When ScAlO$_3$ perovskite [Pnma] is calculated with WC (remark: doubtful: it includes the strain energy of another functional's geometry), the E − E(R3) is -76.27 meV atom⁻¹.
When wurtzite SiGe is calculated with r2SCAN (remark: doubtful: it includes the strain energy of another functional's geometry), the E − E(R3) is 5.30 meV atom⁻¹.
When Ag3SBr [R32] is calculated with MS2 (remark: doubtful: it includes the strain energy of another functional's geometry), the E − E(R3) is 23.14 meV atom⁻¹.